r²SCAN gives orthorhombic PbGeSiN4 in Imma (remark: without LO-TO splitting) a top zone-centre optical mode of 794 1/cm.
GGA-PBEsol gives orthorhombic GaNi2Lu2 in Immm a θ_D from elastic constants of 268.6 K.
HSE06 gives hexagonal Ir3Ta in P6_3/mmc (remark: doubtful: it includes the strain energy of another functional's geometry) an enthalpy of formation of -0.85 eV atom⁻¹.
PET-OMat-S (machine-learned potential) gives trigonal ordered ZnS0.25Se0.75 in P3m1 (remark: without LO-TO splitting) a top zone-centre optical mode of 299 1/cm.